First-principles data

DFT (PBE) gives CuH2Li(110) (I-42d) (7.5 Å thick film) a distance between the film's outermost nuclei of 6.494 Å and a shortest distance between two atoms of 1.598 Å.

DFT (PBE) predicts that H4LaSc(11-20) (R-3m) (5.5 Å thick film) has a distance between the film's outermost nuclei of 4.016 Å and a shortest distance between two atoms of 1.999 Å.

DFT (PBEsol) gives fluorite-type lead fluoride(111) (13.6 Å thick film) a distance between the film's outermost nuclei of 11.53 Å.

DFT (PBEsol) gives CdH2SnSr(11-20) (P3m1) (11.9 Å thick film) a distance between the film's outermost nuclei of 11.28 Å and a shortest distance between two atoms of 1.812 Å.